When KIn2UBr8 (P2/m) is calculated with r²SCAN+rVV10, the energy above hull is 136 meV/atom, the cohesive energy is 3.27 eV/atom and the density is 4.39 g/cm³.